Compound & Space group & Method & Result \\
\hline
Al3 Pt4 Ti1 & P4/mmm & PBEsol+DMFT & calculated band gap 0.00 eV \\
Cu1 Ru1 Ta4 W4 & Cmmm & r²SCAN+D3(BJ)-ATM & volume 16.1 Å³/atom \\